Simulation summary

Crystal; Space group; System; observed; Functional; Result
SiC; P3m1; (11-20) facet, 9.3 Å thin film; bulk SiC (phase not stated): band gap 3.26 eV; r2SCAN; calculated band-gap energy 0.00 eV
ordered Ga0.6Al0.4P; R3m; (11-20) facet, 3.9 Å thin film; -; HSE06+D3(BJ); conduction band minimum below the vacuum level 3.50 eV